Calculations on rhombohedral Zn2SeS (space group #160) with HSE06 yield a calculated smallest valence-to-conduction band separation at the same k-point of 2.67 eV.
Calculations on Al2GeTe (space group P-4m2) with HSE06 yield a calculated smallest valence-to-conduction band separation at the same k-point of 1.80 eV.
Calculations on monoclinic strontium calcium cadmium antimonide Sr4Ca2Cd3Sb6 (space group #6) with HSE06 yield a calculated smallest valence-to-conduction band separation at the same k-point of 0.41 eV.
Calculations on tetragonal In2GeTe (space group #122) with r²SCAN yield a calculated smallest valence-to-conduction band separation at the same k-point of 0.18 eV.